{"formula": "monoclinic CsNaV₂O₆(10-1) surface", "sg": "C2/c, No. 15", "xc": "r²SCAN", "γ_surf [J/m²]": 0.30}
{"formula": "cubic Pt₆AlSn", "sg": "Fm-3m, No. 225", "case": "gap: HSE06", "xc": "r2SCAN, with independent particles", "thickness giving an optical density (OD) of 3 at a wavelength of 193 nm [nm]": 62, "film refractive index at 193 nm": 2.07, "film extinction coefficient at 193 nm": 1.70}
{"formula": "rhombohedral HfTa₃O₆(10-11) surface", "sg": "R-3, No. 148", "xc": "r²SCAN", "VBM depth below vacuum [eV]": 4.18}
{"formula": "monoclinic LuZn₃Hf₃F₂₁", "sg": "C2/c, No. 15", "xc": "PBE0", "net spin moment [μB/atom]": 0.00}
{"formula": "wurtzite MgS(10-10) surface", "sg": "P6₃mc, No. 186", "xc": "r²SCAN", "VBM depth below vacuum [eV]": 6.57}
{"formula": "LuYCo4", "sg": "P-3m1", "case": "no spin", "xc": "r²SCAN", "shear modulus [GPa]": 59.3, "Young's modulus (Y) [GPa]": 157}
{"formula": "monoclinic Cs₂TiMo₃O₁₂", "sg": "C2, No. 5", "xc": "r²SCAN", "r2SCAN high-frequency relative permittivity": 2.99}
{"formula": "BeScAlTiO6", "sg": "Pna21", "xc": "HSE", "calculated smallest valence-to-conduction band separation at the same k-point [eV]": 5.16}
{"formula": "tetragonal ZnAl₂GeN₄", "sg": "I-4, No. 82", "xc": "HISS", "calculated HISS band gap [eV]": 5.03, "offset of the lowest direct gap above the band gap calculated with HISS [eV]": 0.00}
{"formula": "Zn3Sn", "sg": "Fm-3m", "xc": "r2SCAN, from the Fermi surface", "average plasma frequency [eV]": 11.27}
{"formula": "trigonal ScSiSe₃", "sg": "P-31m, No. 162", "xc": "HSE", "calculated smallest valence-to-conduction band separation at the same k-point [eV]": 1.93}
{"formula": "delafossite CuGaO₂", "sg": "R-3m, No. 166", "case": "temperature: 300", "xc": "Boltzmann equation in r2SCAN", "average phonon linewidth-to-frequency ratio at 300 K from the Boltzmann transport equation with r2SCAN [%]": 1.71, "wave-like tunneling fraction of the lattice thermal conductivity at 300 K from the Boltzmann transport equation with r2SCAN [%]": 0.48}